Compound & Symmetry & Theory & Remark & Result \\
\hline
Sr2IrSiC6 & P-6m2 & r2SCAN & - & crystal density 5.24 g/cm³; energy relative to the most stable decomposition products -15 meV/atom; cohesive energy 6.44 eV/atom; total DOS at the Fermi energy 0.32 per eV per atom \\
NaCuTiS3 & Pnma & DD-r2SCANH with spin-orbit coupling & - & theoretical band gap 0.89 eV \\
Rb2AuSb & Cmcm & r2SCAN+rVV10 & - & formation energy from the elements -0.58 eV/atom \\
CdAlCl4 & C2/m & r2SCAN+rVV10 & without LO-TO splitting & highest phonon wavenumber at q = 0 (without LO–TO splitting) 535 1/cm \\
ordered CsBr2.25Cl0.75 & Pm & r2SCAN & - & high-frequency dielectric constant ε_∞ (r2SCAN) 3.37 \\
Gd2NiCoO6 & R-3 & r2SCAN+U & - & crystal density 8.12 g/cm³; energy relative to the most stable decomposition products 28 meV/atom \\
TlAuHfTe3 & P2_1/m & r2SCAN & - & formation energy from the elements -0.62 eV/atom \\
1212-phase TlBa2CaCu2O7 & - & r2SCAN+rVV10, from the Fermi surface & - & ⟨ħω_p⟩ 2.42 eV \\